Calculations on NbNiRu2 (P4/mmm) with BEEF-vdW yield a density of states within about 0.2 eV of the Fermi energy of 0.873 states/eV per atom and a ⟨vF⟩ of 4.143 10⁵ m/s.
Calculations on L12 HfIr3 (external pressure of 2 GPa) with DFT (LDA) yield a density of states within about 0.2 eV of the Fermi energy of 0.667 states/eV per atom, a ⟨vF⟩ of 5.268 10⁵ m/s, a Voigt–Reuss–Hill shear modulus of 180.1 GPa, an E_VRH of 457.7 GPa, an elastic modulus C11 of 487.6 GPa and an elastic modulus C12 of 255.6 GPa.
Calculations on MnFePt2Ni4 (Pmm2) (-1.6% biaxial strain in the (001) plane) with DFT-PBEsol yield a density of states within about 0.2 eV of the Fermi energy of 0.891 states/eV per atom, an electron spin polarization in an energy window around EF of -14.96 %, a maximum site-projected spin moment of 3.326 μB, a strain-induced change in total energy of 5.911 meV atom⁻¹ and a direction-averaged in-plane stress σip (positive for tension) of -4.770 GPa.
Calculations on GaLi2Rh (F-43m) (-1.2% (001) biaxial strain) with DFT (LDA) yield a density of states within about 0.2 eV of the Fermi energy of 0.329 states/eV per atom and a ⟨vF⟩ of 7.678 10⁵ m/s.
With DFT (LDA), we obtain for HoSH (P-6m2) a density of states within about 0.2 eV of the Fermi energy of 4.318 states/eV per atom, a ⟨vF⟩ of 0.258 10⁵ m/s, an electron spin polarization in an energy window around EF of -99.05 % and a maximum site-projected spin moment of 3.830 μB.
With HSE12, we obtain for YZrN2 (P4/mmm) a density of states within about 0.2 eV of the Fermi energy of 0.162 states/eV per atom and a ⟨vF⟩ of 11.66 10⁵ m/s.
With DFT-r2SCAN, we obtain for CoNi2Pd3 (R32) a density of states within about 0.2 eV of the Fermi energy of 1.265 states/eV per atom, an electron spin polarization in an energy window around EF of -80.01 % and a maximum site-projected spin moment of 2.216 μB.
With DFT-PBEsol, we obtain for Cu2Pd3W (P4/mmm) (+1% (001) biaxial strain) a density of states within about 0.2 eV of the Fermi energy of 0.561 states/eV per atom, a strain-induced change in total energy of 1.552 meV atom⁻¹ and a direction-averaged in-plane stress σip (positive for tension) of 1.652 GPa.
Calculations on La2P (I4/mmm) (under biaxial strain of -2.25% in the (001) plane, other dimensions fixed) with DFT-r2SCAN yield a density of states within about 0.2 eV of the Fermi energy of 1.150 states/eV per atom, a strain-induced change in total energy of 13.66 meV atom⁻¹ and a direction-averaged in-plane stress σip (positive for tension) of -3.687 GPa.
With sX-LDA, we obtain for HfTa3 (Fm-3m) a density of states within about 0.2 eV of the Fermi energy of 1.350 states/eV per atom and a ⟨vF⟩ of 5.550 10⁵ m/s.
With PBEsol+SOC, we obtain for PuRu (Pm-3m) (+2.4% uniaxial strain along [110]) (remark: doubtful) a density of states within about 0.2 eV of the Fermi energy of 2.407 states/eV per atom, a maximum site-projected spin moment of 4.223 μB and a max. abs. orbital moment on a single atom of 1.876 μB.
With DFT-r2SCAN, we obtain for PdTe5 (Cmmm) (remark: doubtful) a density of states within about 0.2 eV of the Fermi energy of 0.291 states/eV per atom.